When Be-doped monoclinic Hf0.5Zr0.5O2 (P21/c) with Be on 3.12% of cation sites and charge-compensating vacancies on 1.56% of O sites (clamped to the polar phase's (111) plane at 0% biaxial strain, in its own lowest orientation, one quasi-random Zr16Hf15BeO63 cell) is calculated with r2SCAN+rVV10 (remark: the monoclinic phase is strongly distorted), the average Bader charge per Be atom is 1.76 e, the average Bader charge per Hf atom is 2.73 e, the average Bader charge per Zr atom is 2.69 e and the average Bader charge per O atom is -1.36 e.